DFT results

DD-RSH-CAM predicts that Mg in an interstitial position in orthorhombic antimony selenide (Pnma) has a minimum Mg–Se interatomic distance in charge state +2 of 2.53 angstrom.